DFT results

[HSE06 on r²SCAN geometries] glassy InGaZnO4, In atom (bonded to 5 O; 2.20 Å from the defect) at an O vacancy (charge +2; the missing O was bonded to 2 In and 2 Zn; nearest metals Zn at 2.0 Å, In at 2.2 Å, In at 2.5 Å, Zn at 2.6 Å and Ga at 3.1 Å) (remark: such values missed their lab check, which had only other elements; a learned potential made the glass; includes a lasting rearrangement of the glass): indium-115 quadrupolar coupling C_Q = 283 MHz